DFT results

Task: estimate the r²SCAN result for titanite-type CaGe₂O₅ [C2/c, No. 15].
Answer: electron effective mass 0.36 m_e

Task: estimate the r2SCAN+rVV10 result for ordered Rb₂KSb₀.₅As₀.₅ [P6̄m2, No. 187].
Answer: electron effective mass 0.17 m_e